Calculated properties

With TASK, we obtain for C on Ga's site with added H near the interface of Si3N4 on the polar faces of GaN (3.7 Å into the GaN from interface 1, the Ga face, (0001), of GaN against Si3N4) (remark: one site in one model; shallow levels aren't counted; the passivant doesn't stay bonded at the defect) a stable charge with the Fermi level at the VBM of GaN of 2 e and a stable charge with the Fermi level at the CBM of GaN of 0.00 e.
With DFT (r2SCAN), we obtain for an O interstitial defect near the SiO2–GaN(1-100) interface (in amorphous SiO2, 0.7 Å from interface 1, coordinated by 2 Ga and 1 Si in charge state +2 and by 1 Ga and 1 Si in charge state -2) (remark: one site in one model; shallow levels aren't counted; includes a wider rearrangement of the stack; the defect moves or rebonds away from this site) a stable charge with the Fermi level at the VBM of GaN of 2 e and a stable charge with the Fermi level at the CBM of GaN of -1 e.